{"formula": "RbTi₅Se₈", "sg": "#12", "case": "V(Se)⁰ (site 1 of 4), 28-atom supercell, elemental reference states", "xc": "LDA", "remark": "doubtful: it includes the strain energy of another functional's geometry", "defect formation energy [eV]": 3.69}
{"formula": "Sr₂PdPt₃Sb₄", "sg": "#115", "case": "Sb(Sr)⁰, 30-atom supercell, elemental reference states", "xc": "GGA-PBEsol", "defect formation energy [eV]": 2.72}
{"formula": "Mg6Ag2Ga", "sg": "P-3m1", "case": "neutral Ag vacancy, 36-atom cell, from the pure elements", "xc": "LDA", "remark": "doubtful: it includes the strain energy of another functional's geometry", "defect formation energy [eV]": 0.94}
{"formula": "ZrV4W", "sg": "F-43m", "case": "neutral V-on-W antisite, 24-atom cell, from the pure elements", "xc": "GGA-PBEsol", "defect formation energy [eV]": 0.72}
{"formula": "Sn₂GeTe₄", "sg": "#2", "case": "Krᵢ⁰, 35-atom supercell, elemental reference states", "xc": "HSE06", "remark": "doubtful: it includes the strain energy of another functional's geometry", "defect formation energy [eV]": 2.49}
{"formula": "Ba₃Se₂Po", "sg": "#164", "case": "V(Ba)⁰ (next to 6 Se), 24-atom supercell, elemental reference states", "xc": "OFR2", "remark": "doubtful: it includes the strain energy of another functional's geometry", "defect formation energy [eV]": 6.32}
{"formula": "HfZr₃N₂", "sg": "#65", "case": "Hᵢ⁰, 24-atom supercell, elemental reference states", "xc": "GGA-PBEsol", "defect formation energy [eV]": -0.76}
{"formula": "Y4As3Sb", "sg": "Cmmm", "case": "neutral Y vacancy (next to 4 As and 2 Sb), 32-atom cell, from the pure elements", "xc": "PET-OMAD-S (machine-learned potential)", "defect formation energy [eV]": 5.20}
{"formula": "LaCu₆Si₂", "sg": "#123", "case": "V(Cu)⁰ (8-fold site), 36-atom supercell, elemental reference states", "xc": "PET-OMat-S (machine-learned potential)", "defect formation energy [eV]": 0.83}
{"formula": "Y₂AgGa₉", "sg": "#123", "case": "V(Y)⁰, 24-atom supercell, elemental reference states", "xc": "PET-OMat-S (machine-learned potential)", "defect formation energy [eV]": 2.52}
{"formula": "Mg3Zr", "sg": "P4/mmm", "case": "neutral Zr vacancy, 48-atom cell, Zr-rich", "xc": "SOGGA", "defect formation energy [eV]": 2.09}
{"formula": "Ti₆N₂O", "sg": "#162", "case": "V(Ti)⁰, 27-atom supercell, elemental reference states", "xc": "HSE06", "remark": "doubtful: it includes the strain energy of another functional's geometry", "defect formation energy [eV]": 3.96}
{"formula": "Ta₂ReS₅Se", "sg": "#8", "case": "V(Ta)⁰, 36-atom supercell, elemental reference states", "xc": "r2SCAN+D3(BJ)", "defect formation energy [eV]": 7.17}
{"formula": "Rb2PdI2Br4", "sg": "I4/mmm", "case": "neutral I-on-Br antisite, 36-atom cell, from the pure elements", "xc": "HSE06", "remark": "doubtful: it includes the strain energy of another functional's geometry", "defect formation energy [eV]": 0.42}
{"formula": "TiGe₃O₈", "sg": "#10", "case": "V(O)⁰ (site 4 of 4), 48-atom supercell, elemental reference states", "xc": "GGA-PBEsol", "defect formation energy [eV]": 4.92}
{"formula": "TiMo₃S₆Se₂", "sg": "#6", "case": "Ti(Mo)⁰ (site 3 of 3), 24-atom supercell, elemental reference states", "xc": "HSE06+D3(BJ)", "remark": "doubtful: it includes the strain energy of another functional's geometry", "defect formation energy [eV]": -0.38}
{"formula": "Sc₄InAl₂N₇", "sg": "#8", "case": "V(Sc)⁰ (site 4 of 4), 42-atom supercell, elemental reference states", "xc": "LDA", "remark": "doubtful: it includes the strain energy of another functional's geometry", "defect formation energy [eV]": 9.20}
{"formula": "Sc₅Ti₃N₈", "sg": "#166", "case": "V(N)⁰ (next to 4 Sc and 2 Ti), 32-atom supercell, elemental reference states", "xc": "r2SCAN+D3(BJ)", "defect formation energy [eV]": 4.36}
{"formula": "Y₅SbBi₄", "sg": "#71", "case": "V(Bi)⁰ (site 1 of 2), 30-atom supercell, elemental reference states", "xc": "r2SCAN+SOC", "remark": "doubtful: it includes the strain energy of another functional's geometry", "defect formation energy [eV]": 3.26}
{"formula": "Sr₂IrCoSi₂", "sg": "#115", "case": "Arᵢ⁰, 24-atom supercell, elemental reference states", "xc": "r²SCAN", "defect formation energy [eV]": 1.80}
{"formula": "MgCd₃Te₄", "sg": "#121", "case": "V(Cd)⁰ (site 1 of 2), 40-atom supercell, elemental reference states", "xc": "MACE-MPA-0 (machine-learned potential)", "defect formation energy [eV]": 1.20}
{"formula": "GaAl₃P₂As₂", "sg": "#160", "case": "V(Ga)⁰, 32-atom supercell, elemental reference states", "xc": "SevenNet-l3i5+D3(BJ) (machine-learned potential)", "defect formation energy [eV]": 3.23}
{"formula": "Y₂PtGa₈", "sg": "#123", "case": "Cᵢ⁰, 44-atom supercell, elemental reference states", "xc": "HSE06", "remark": "doubtful: it includes the strain energy of another functional's geometry", "defect formation energy [eV]": 1.88}
{"formula": "Pt₃Ni₅GeSi₃", "sg": "#6", "case": "V(Pt)⁰ (14-fold site), 24-atom supercell, elemental reference states", "xc": "HSE06", "remark": "doubtful: it includes the strain energy of another functional's geometry", "defect formation energy [eV]": 1.87}